Simulation summary

[r2SCAN with semicore states] a-InGaZnO4, In atom (bonded to 5 O at 2.10 to 2.17 Å), defect-free, quenched sample 6 (remark: such values missed their lab check, which had only other elements; a learned potential made the glass; the sign means little, as η is near 1): quadrupole coupling constant C_Q of ¹¹⁵In = 130 MHz